Computed values

When gaseous GeF4(NHMe2) (name: (dimethylamine)tetrafluorogermanium) is calculated with ωB97M-V without VV10//ωB97X-D3(BJ) (remark: not checked against measurements), the mean static electronic polarisability is 9.36 Å^3.